First-principles data

[PBE] beta-silicon carbide (remark: doubtful: it includes the strain energy of another functional's geometry): energy relative to the P3m1 structure = -0.46 meV/atom
[PBEsol] 15R-ZnS (R3m): energy relative to the P3m1 structure = 0.02 meV/atom
[revTPSS] 2H-germanium carbide, started as wurtzite (remark: doubtful: it includes the strain energy of another functional's geometry): energy relative to the P3m1 structure = 1.85 meV/atom
[PBE] Y3ScO6 (Cmc2_1): energy relative to the P3m1 structure = -38.35 meV/atom
[PBE] zinc-blende Si0.5Ge0.5 (remark: doubtful: it includes the strain energy of another functional's geometry): energy relative to the P3m1 structure = 1.60 meV/atom
[WC] ordered Si0.5Sn0.5 (P6_3mc): energy relative to the P3m1 structure = 31.76 meV/atom